Calculated properties

crystal; space group; case; method; remark; result
τ4-Al₃FeSi₂; Pbcn; Ge-for-Al substitution (10-fold site), 1 out of 12; LDA; doubtful; density of states within about 0.4 eV of the Fermi level 0.255 states/eV per atom
ZrS₂; R3̄m; freestanding sheet, 5-layer slab; MS2; -; electron affinity 5.36 eV